Calculated properties

Q: What does r²SCAN give for KAu2As [Cmcm] (remark: doubtful)?
A: The hole eff. mass (directional harmonic avg.) is 0.576 m0.

Q: What does optB86b-vdW give for the sodium calcium lutetium hydride NaCaLuH6 [P-6] ((11-20) plane strained biaxially by +1.6%) (remark: doubtful)?
A: The hole eff. mass (directional harmonic avg.) is 1.320 m0.

Task: estimate the r²SCAN result for Sc3GaAl3P7 [R3m].
Answer: hole eff. mass (directional harmonic avg.) 0.486 m0

Task: estimate the PBEsol+D3(BJ) result for ZnSiN2 [R3m].
Answer: hole eff. mass (directional harmonic avg.) 0.597 m0

Q: What does r²SCAN give for alpha-quartz GeO2 [P3_121] (uniaxial strain ∥ [1-100]: -0.75%) (remark: doubtful)?
A: The hole eff. mass (directional harmonic avg.) is 7.327 m0.

Q: What does r²SCAN give for the aluminum lead tantalum oxide AlPb2TaO6 [Fm-3m]?
A: The hole eff. mass (directional harmonic avg.) is 0.463 m0, the Voigt–Reuss–Hill shear modulus is 100.7 GPa, the Young's modulus E in the Hill approximation is 257.0 GPa, the VRH Poisson's ratio is 0.277 and the speed of sound (longitudinal, polycrystalline) is 5.745 km/s.

Q: What does r²SCAN+SOC give for RbKPb2P2 [P3m1] (on the lattice of RbKPb2As2)?
A: The hole eff. mass (directional harmonic avg.) is 0.378 m0.

Task: estimate the r²SCAN result for the lanthanum bismuth copper oxide LaBiCu2O4 [P-3m1] (cell parameters taken from LaYCu2O4).
Answer: hole eff. mass (directional harmonic avg.) 2.061 m0, Voigt–Reuss–Hill shear modulus 13.98 GPa, Young's modulus E in the Hill approximation 40.57 GPa, second-order elastic constant C11 175.1 GPa and second-order elastic constant C12 99.23 GPa